{"compound": "InSn2", "space_group": "I4/mmm, #139", "method": "MACE-MPA-0 (machine-learned potential)", "E_f [eV atom⁻¹]": 0.02}
{"compound": "Cr5V4", "space_group": "I4/mmm, #139", "method": "PET-OMat-S (machine-learned potential)", "E_f [eV atom⁻¹]": -0.05}
{"compound": "Ge2Pb2SiSn", "space_group": "Cm, #8", "method": "DFT-r2SCAN", "E_f [eV atom⁻¹]": 0.21}
{"compound": "Co4GeSi3", "space_group": "Cm, #8", "method": "BEEF-vdW", "E_f [eV atom⁻¹]": -0.34}
{"compound": "GaMo2Ta4Zn3", "space_group": "Amm2, #38", "method": "DFT-PBEsol", "E_f [eV atom⁻¹]": -0.01}
{"compound": "S4Se2TiZr2", "space_group": "Cm, #8", "method": "PET-MAD-S 1.6 (machine-learned potential)", "remark": "doubtful: it includes the strain energy of another functional's geometry", "E_f [eV atom⁻¹]": -1.62}
{"compound": "Ga2In4Se3Te3", "space_group": "Cm, #8", "system": "atomically thin sheet, 1 layer thick", "method": "r2SCAN+rVV10", "E_f [eV atom⁻¹]": -0.45}
{"compound": "Se2V", "space_group": "P6_3/mmc, #194", "system": "atomically thin sheet, 1 layer thick", "method": "PET-OMat-S (machine-learned potential)", "remark": "doubtful: it includes the strain energy of another functional's geometry", "E_f [eV atom⁻¹]": -0.70}
{"compound": "CdMgSSe", "space_group": "Pm, #6", "method": "DFT-HSE06", "E_f [eV atom⁻¹]": -1.13}
{"compound": "CaO8SrY4", "space_group": "F-43m, #216", "method": "LAK", "E_f [eV atom⁻¹]": -3.68}
{"compound": "AuK3O2Rb2Te", "space_group": "P-4m2, #115", "method": "DFT-HSE06", "E_f [eV atom⁻¹]": -1.05}
{"compound": "VFeSb", "space_group": "P63/mmc", "method": "MACE-MPA-0 (machine-learned potential)", "E_f [eV atom⁻¹]": 0.08}
{"compound": "MoSe6V2", "space_group": "C2/m, #12", "method": "HSE06+D3(BJ)", "remark": "doubtful: it includes the strain energy of another functional's geometry", "E_f [eV atom⁻¹]": -0.69}
{"compound": "YZrAs", "space_group": "I4/mmm", "method": "DFT-HSE06", "remark": "doubtful: it includes the strain energy of another functional's geometry", "E_f [eV atom⁻¹]": -1.14}
{"compound": "Ga2In2N7Sc3", "space_group": "R3m, #160", "method": "DFT-PBEsol", "E_f [eV atom⁻¹]": -0.83}
{"compound": "RuZn3Cd3", "space_group": "C2/m", "method": "DFT-HSE06", "E_f [eV atom⁻¹]": 0.00}
{"compound": "Sr4LiAg3Te4F4", "space_group": "I-42m", "method": "DFT-r2SCAN", "E_f [eV atom⁻¹]": -2.27}
{"compound": "C4HfNb2Ta", "space_group": "R3m, #160", "method": "DFT-r2SCAN", "E_f [eV atom⁻¹]": -0.84}
{"compound": "AuIn8Pd6", "space_group": "R-3, #148", "method": "PET-OMat-S (machine-learned potential)", "E_f [eV atom⁻¹]": -0.44}
{"compound": "MgPdZnZr", "space_group": "F-43m, #216", "method": "DFT-PBEsol", "E_f [eV atom⁻¹]": -0.49}
{"compound": "RhV4", "space_group": "C2/m, #12", "method": "DFT-PBEsol", "E_f [eV atom⁻¹]": -0.23}
{"compound": "Au4Pt4Zr", "space_group": "I4/mmm, #139", "method": "r2SCAN-L", "remark": "doubtful: it includes the strain energy of another functional's geometry", "E_f [eV atom⁻¹]": -0.32}
{"compound": "BaAuSn", "space_group": "Imm2", "method": "PET-OMat-S (machine-learned potential)", "E_f [eV atom⁻¹]": -0.73}
{"compound": "Ga5MgO8", "space_group": "F-43m, #216", "method": "AM05", "remark": "doubtful: it includes the strain energy of another functional's geometry", "E_f [eV atom⁻¹]": -1.91}